Within PBEsol+DMFT, the (001) surface of ZrTiSi in I4/mmm (14.7 Å film) is found to have a maximum PM-phase persistent d-shell moment of 0.323 μ_B, a largest unscreened (instantaneous) d-shell local moment of 1.653 μ_B and an effective mass enhancement of 1.207. A two-dimensional (2D) nanosheet of InSbO₃ was studied in WC, where its conduction band minimum below the vacuum level equals 2.38 eV. Within r²SCAN, TaV7Cr2Mn2 in I4mm is found to have a ρ_calc of 8.130 g/cm³, an average distance from each atom to its closest neighbor of 2.501 Å, a unit-cell parameter a of 4.131 Å, a lattice parameter c of 17.99 Å, an avg. distance from V to its 14 NNs of 2.726 Å and an avg. distance from Ta to its 14 NNs of 2.754 Å. InK₄Br₅ in I4/m, #87 was studied in HSE06, where its calculated band gap equals 3.76 eV. The (010) surface of TaNbMnB4 in Imm2 (4.8 Å film) was studied in PBEsol+DMFT, where its maximum PM-phase persistent d-shell moment equals 2.681 μ_B and its largest unscreened (instantaneous) d-shell local moment equals 3.104 μ_B. A (100) slab of Al₂Ta₂Hf (about 11 Å thick (on the ordered crystal's own axes)) was studied in LDA, where its work function φ equals 4.38 eV. The neutral zirconium vacancy (site 2 of 3) in TaZrC₂ in P3m1, #156 (36-atom cell) was studied in HSE06, where its average DOS within approximately ±0.4 eV of the Fermi level equals 0.221 states/eV per atom. Within PBEsol, the neutral strontium vacancy in Sr₃GeO₅ in P-43m, #215 (36-atom cell, from the pure elements) is found to have a ΔE_f of 7.64 eV. Hf₄Se₅Te₃ in Pm, #6 was studied in rVV10, where its average DOS within approximately ±0.4 eV of the Fermi level equals 0.167 states/eV per atom. Within HSE06, a neutral palladium antisite on the antimony site in Pd₃Sb₂S₂ in I2₁3, #199 (28-atom cell) (remark: doubtful: the cells may differ in a second way, such as a distortion that only some of them made, so their differences needn't come from the stated change) is found to have an average DOS within approximately ±0.4 eV of the Fermi level of 0.247 states/eV per atom. The neutral silver vacancy in InAgMg₃ in Pm-3m, #221 (30-atom cell, from the pure elements) was studied in PBEsol, where its ΔE_f equals 0.82 eV. NbVSn2S6Se2 in Cm was studied in PBEsol, where its average DOS within approximately ±0.4 eV of the Fermi level equals 0.440 states/eV per atom, its spin polarisation of the electronic states near the Fermi level equals 20.09 %, its largest atomic spin magnetic moment equals 0.879 μ_B and its energy of mixing ΔE_mix (reference states: VSnS₃Se and NbSnS₃Se, both in space group Ima2) equals 1.864 meV atom⁻¹. Within LDA, a neutral gold antisite on the aluminum site in AlAgAuY in F-43m, #216 (32-atom cell, from the pure elements) (remark: doubtful: it includes the strain energy of another functional's geometry) is found to have a ΔE_f of 0.17 eV. As measured, PtS (P42/mmc) has an optical gap of 0.8 eV (tetragonal, B17, polycrystal). Within HSE06, PtS in P4₂/mmc, #131 is found to have a calculated largest energy gap near the Fermi level of 1.690 eV and a calculated gap between the highest occupied and lowest unoccupied levels of 1.690 eV. The (10-10) surface plane of CuNiSb₂ in P-3m1, #164 (7.0 Å film) was studied in PBEsol, where its work function φ equals 4.70 eV. Substitutional cobalt on the iridium site in IrMnHf₂ in Fm-3m, #225 (1 in 8) was studied in PBEsol, where its unit-cell parameter a equals 6.347 Å, its ⟨d_NN⟩ (dopant site, 8-fold coordination) equals 2.711 Å and its change in average atomic volume equals -0.743 %.